Calculated properties

r2SCAN meta-GGA gives Cu2SiSSe2 (space group Cmc2_1) a CBM effective mass of 0.18 m_0.
rVV10 gives a sheet of BaBi2O4 (space group R-3m) (1 layer) a CBM effective mass of 2.31 m_0.